DFT results

[LDA] MgRuFeP2 [I-4m2]: density of states within about 0.4 eV of the Fermi level = 0.543 states/eV per atom
[MACE-MPA-0 (machine-learned potential)] GeTaO3 [C2]: highest zone-centre vibration of the computed cell = 717.4 cm⁻¹